Q: What does PBEsol give for FeIr3 in Pm-3m ((111) in-plane biaxial strain of +2.25%, no out-of-plane cell relaxation)?
A: The avg. NN distance r_NN is 2.685 angstrom, the min. Fe–1NN distance is 2.685 angstrom and the first-shell Fe bond distance (max.) is 2.725 angstrom.

Q: What does HSE06 give for H4SnNCl3 in R3 (keeping the H4SnNBr3 lattice)?
A: The avg. NN distance r_NN is 1.611 angstrom and the average first-shell bond length around the Cl site is 2.271 angstrom.